Simulation summary

Calculations on C on Si's site near the interface of SiO2 on the polar faces of 4H-SiC (3.8 Å into the 4H-SiC from interface 2, the C face, (000-1), of 4H-SiC against SiO2, at a site bonded to 4 C) with HSE06 hybrid DFT (remark: one site in one model; its depth differs with its charge; this method missed its lab check) yield an isotropic C-13 hyperfine coupling of the atom with the most spin (charge state +1) of 80.0 MHz.